{"compound": "Ca3YAu4", "space_group": "Im-3m, no. 229", "system": "Na_{Ca} center, 1 in 12", "method": "r²SCAN", "energy of substitution [eV]": 1.01}